DFT results

F on O's site next to Sn on Si's site in alpha-quartz SiO2 (space group P3221) (charge 0, C1 symmetry) was studied in r2SCAN, where its bond length r(F–Si) in the defect centre equals 1.578 angstrom and its total spin magnetic moment equals 1 μB.

An F atom (bonded to Si of the surface; one of 3 alike) of reacted ClF3 (split into Cl (on Si) and 3 × F (on Si)) on (2×1)-reconstructed Si$_{0.5}$Ge$_{0.5}$(100) with each dimer atom capped by a single Cl (coverage 0.82 per nm²) was studied in r2SCAN+rVV10 (remark: one random arrangement of the alloy; other products may be lower), where its r(F_ads–Si_surf) equals 1.59 angstrom and its height relative to the topmost heavy atom of the surface before adsorption equals -0.3 angstrom.

Within r2SCAN+rVV10, an F atom (bonded to Si; one of 2 alike) of intact adsorbed SiF2 on Si(100)-(2×1), with one OH and one H on each dimer, and every OH on the same side of the row (coverage 0.85 per nm²) (remark: the surface is metastable, as it has a lower form; at best metastable, as a reacted form is lower) is found to have a length of the F–Si bond of 1.65 angstrom and a height relative to the topmost heavy atom of the surface before adsorption of -0.2 angstrom.